Simulation summary

According to r2SCAN, Sr2TiPd3As4 in P-4m2, #115 has an average DOS within approximately ±0.4 eV of the Fermi level of 0.442 states/eV per atom.

According to PBEsol+DMFT, CrPt6In in P4/mmm has a max. long-lived d moment (PM state) of 3.469 Bohr magnetons and a max. instantaneous d moment of 3.727 Bohr magnetons.

At the r2SCAN level, Ag-site Cr in stannite-type silver zinc tin sulfide (10% Cr) shows an a-axis lattice constant of 5.492 Å, a c of 12.13 Å, an average distance from the dopant site to its 4 nearest neighbors of 2.440 Å and a volumetric strain based on volume per atom of -0.216 %.

According to LAK, Si-site Ir (site 1 of 2) in silica in Ibam, #72 (16.7% Ir) has a total spin magnetic moment of the cell of 1 Bohr magnetons and a maximum local spin moment of 0.652 Bohr magnetons.

According to SOGGA, Sc-site Zr (8-fold site) in Sc5Te3 in P6_3/mcm, #193 (10% Zr) has an average DOS within approximately ±0.4 eV of the Fermi level of 0.808 states/eV per atom.

At the r2SCAN level, vanadium-site Te in MgV2O4 in I4_1/amd, #141 (1 in 8) shows a spin polarisation near the Fermi level of 19.82 %, a total spin magnetic moment of the cell of 2.611 Bohr magnetons and a maximum local spin moment of 1.730 Bohr magnetons.

According to mBEEF, MoCuAl2 in P4/mmm has an average DOS within approximately ±0.4 eV of the Fermi level of 0.399 states/eV per atom, a spin polarisation near the Fermi level of 22.49 % and a maximum local spin moment of 0.520 Bohr magnetons.

At the HISS level, the (110) surface of Mg3HfNi4 in P4/mmm (4.3 Å film) (remark: doubtful: it includes the strain energy of another functional's geometry) shows a surface energy per unit area of 1.33 J/m².